Simulation summary

formula, system, theory, remark, initial length of the F–Si bond to the surface [Å], initial Bader charge of the F recoil atom [e], mean Bader charge ⟨q_Si⟩ of its bonding partners before the recoil [e]
"amorphous SiO2 with free surface OH in reconstructed form, with HF added at 0.7 per nm²", "recoil ejection of F from the surface, kick along the outward normal to the F atom, which has 1 F-Si bond to the surface and is outermost, 1.45 nm² cell at 0 K", r2SCAN, a learned potential made the glass, 1.58, -0.84, 3.24